[DFT-r2SCAN] Ca₄GeSb (P4/mmm, tetragonal): volume = 32.1 Å³/atom